Computed values

| formula | symmetry | case | method | remark | result |
|---|---|---|---|---|---|
| rhombohedral YLa3O6 | R-3 | N_O (site 1 of 2), 1 in 24 | DD-r²SCANH | - | calculated widest gap near the Fermi level 3.676 eV; calculated gap between filled and empty levels 3.676 eV; net spin moment of the cell 1 μB; largest spin moment on one atom 0.792 μB |
| Ge2As2Te5 | P-3m1 | - | HISS | - | calculated widest gap near the Fermi level 0.579 eV; calculated gap between filled and empty levels 0.579 eV |
| trigonal Pt5Se9Te | P3m1 | V_Se^0 (site 7 of 9), 45-atom cell | r²SCAN+D3(BJ) | - | density of states within about 0.4 eV of the Fermi level 0.260 states/eV per atom |
| Ga2Al2P3As | Cmm2 | - | PET-OMat-S+D3(BJ) (machine-learned potential) | - | volume 20.8 Å³ per atom |
| tetragonal Al2InZr | I-4m2 | - | GGA-PBEsol | - | volume 18.7 Å³ per atom |
| Hf4TaN4 | I4/m | (101) surface, 11.4 Å film | GGA-PBEsol | - | density of states within about 0.2 eV of the Fermi level 0.502 states/eV per atom |
| (100) tetragonal potassium manganese chloride surface | P4/mbm | 6.9 Å film | BEEF-vdW | not the ground state | magnetic moment 1.00 μB per atom |
| orthorhombic B5PAs2Sb2 | Imm2 | - | r²SCAN+SOC | - | electron effective mass 0.37 electron masses |
| rhombohedral MnSc3S6 | R3 | - | HSE | - | density of states within about 0.4 eV of the Fermi level 0.239 states/eV per atom; spin polarisation near the Fermi level 99.19 %; largest spin moment on one atom 4.150 μB |
| monoclinic AlIn5P4As2 | Pm | Cd_Al, 1 in 4 | HSE | - | substitution energy 1.95 eV |
| orthorhombic SnAu2Ag | Cmc21 | - | r²SCAN | - | density 12.86 g/cm³; mean distance to the nearest neighbour 2.789 Å; lattice constant a 3.374 Å; lattice constant b 10.73 Å; lattice constant c 8.855 Å; mean distance from Au to its 8 nearest neighbours 2.884 Å |
| (110) monoclinic calcium pyrotantalate surface | C2/m | 10.9 Å film | GGA-PBEsol | - | ionization energy 6.59 eV |
| monoclinic TiHfTe4 | P2/m | - | r²SCAN+D3(BJ) | - | density of states within about 0.4 eV of the Fermi level 0.381 states/eV per atom |
| (100) tetragonal Sn2Ru2Mg surface | P4/mbm | 3.7 Å film | TM | doubtful: it includes the strain energy of another functional's geometry | surface energy 1.96 J/m² |
| (010) monoclinic Al3Ag3Co2 surface | Cm | 7.2 Å film | HSE03 | doubtful | work function 4.00 eV |
| orthorhombic Pd3CaSi2 | Imm2 | Ta_Ca (site 2 of 2), 1 in 6 | GGA-PBEsol | - | density of states within about 0.4 eV of the Fermi level 0.452 states/eV per atom |
| tetragonal Ga3Co4Ge | P4/mmm | - | GGA-PBEsol | - | lowest optical phonon at the zone centre (negative if imaginary) 77.61 cm⁻¹ |
| trigonal zinc perrhenate | P-3m1 | - | rev-vdW-DF2 | doubtful | hole mass (harmonic mean over directions) 2.491 m_e |
| (110) tetragonal IrTa8 surface | I4/mmm | 20.5 Å film | HSE | doubtful: it includes the strain energy of another functional's geometry | surface energy 2.91 J/m² |
| orthorhombic SnPd3La | Imma | - | PET-MAD-S 1.6 (machine-learned potential) | - | shear modulus (Hill average) 28.19 GPa; Young's modulus (Hill average) 76.12 GPa; highest zone-centre vibration of the computed cell 220.2 cm⁻¹; Poisson's ratio (Hill average) 0.350; longitudinal speed of sound in a polycrystal 3.635 km/s; transverse speed of sound in a polycrystal 1.745 km/s |
| In7PAsSb5 | P1 | neutral Sb vacancy (site 3 of 5), 28-atom cell, from the pure elements | HSE | doubtful: it includes the strain energy of another functional's geometry | formation energy 2.66 eV |
| monoclinic SnGeTa2O6 | C2 | - | MACE-MPA-0 (machine-learned potential) | - | volume 17.1 Å³ per atom |
| monoclinic OsRb2O2F4 | C2/m | V_F^0, 36-atom cell | r²SCAN | - | net spin moment of the cell 1 μB; largest spin moment on one atom 0.389 μB |
| (100) ε-SnAg3 surface | Pmmn | 7.2 Å film | DFT-LDA | doubtful: it includes the strain energy of another functional's geometry | surface energy 0.96 J/m² |
| Mg2HgZn5S8 | P3m1 | neutral S vacancy (site 2 of 8), 64-atom cell | r²SCAN | - | mean outward shift of the defect site's first shell of neighbours -0.215 Å; largest shift of a host atom 1.479 Å |
| Co3GaGe2 | P6/mmm | - | HSE | - | density of states within about 0.4 eV of the Fermi level 0.233 states/eV per atom; spin polarisation near the Fermi level -17.33 %; largest spin moment on one atom 0.494 μB |
| InSbSe3 | Cmc21 | sheet, 1 layer | SCAN | doubtful: it includes the strain energy of another functional's geometry | formation energy -0.40 eV per atom |
| monoclinic AgAlMo8Nb4Ti2 | C2/m | - | PET-OMat-S (machine-learned potential) | - | bulk modulus 184 GPa |
| tetragonal Mo8W | I4/mmm | V_Mo^0 (next to 6 Mo and 2 W), 27-atom cell, W-rich | r²SCAN | doubtful | formation energy 3.38 eV |
| (110) tetragonal AlRh2Mo surface | P4/mmm | 4.0 Å film | r²SCAN+D3(BJ)+SOC | - | surface energy 2.92 J/m² |
| Pt6Ni5Al | C2/m | (100) surface, 19.4 Å film | HSE | - | density of states within about 0.2 eV of the Fermi level 0.265 states/eV per atom; spin polarisation near the Fermi level -12.42 %; largest spin moment on one atom 1.357 μB |
| LN-type zinc metastannate | - | Na_Sn, 25% Na | GGA-PBEsol | - | net spin moment of the cell 3 μB; largest spin moment on one atom 0.430 μB |